Calculated properties

## LaSbO4(001) surface (C2/c), film thickness 4.1 Å
HISS results
calculated energy band gap: 4.56 eV